Computed values

Formula; Space group; Case; Theory; Remark; Result
Mg5Zn4; I4/mmm; (100) surface, 17.5 Å film; LDA; -; work function 3.68 eV
Cd2ZnTe3; Cc, no. 9; iodine atom occupying a tellurium lattice site (ITe) (site 2 of 3), substitution level 1/18; r2SCAN; -; "calculated widest gap near the Fermi level 1.260 eV; calculated gap between filled and empty levels 0.000 eV"
LuScCl4Br2; C2, no. 5; -; TASK; -; hole mass (harmonic mean over directions) 1.248 m_e
ZrGaAl2; I4/mmm, no. 139; neutral antisite gallium on the aluminum sublattice (GaAl), 36-site supercell; HSE06; -; density of states within about 0.4 eV of the Fermi level 0.257 states/eV per atom
Rb2B2Se7; P-1; Al substituting for B, 1 in 8; HSE06; -; "calculated widest gap near the Fermi level 2.818 eV; calculated gap between filled and empty levels 2.818 eV"
CsNa2TaS4; I-42m, no. 121; -; WC; doubtful: it includes the strain energy of another functional's geometry; formation energy -1.19 eV/atom
(110) TiMnRuAl surface; F-43m, no. 216; 8.4 Å thick; MS-B86bl; doubtful; work function 4.48 eV
LaPt4Zn; F-43m, no. 216; neutral missing lanthanum atom (VLa), pure-element reservoirs, 24-atom supercell; r2SCAN; -; formation energy 3.69 eV
TiPt12Sn3; P4/mmm, no. 123; zinc atom occupying a tin lattice site (ZnSn) (site 1 of 2), substitution level 1/6; r²SCAN+SOC; doubtful: it includes the strain energy of another functional's geometry; substitution energy -0.33 eV
(010) AgCu2AuSn2 surface; Cmcm, no. 63; 12.6 Å thick; PBEsol; -; work function 4.45 eV
Sc3Hf5P8; R-3m, no. 166; -; TPSS; doubtful: it includes the strain energy of another functional's geometry; formation energy -1.43 eV/atom
MgZn2Se2Te; Imm2; (100) surface, 8.3 Å film; r²SCAN+SOC; doubtful: it includes the strain energy of another functional's geometry; surface energy 0.34 J/m2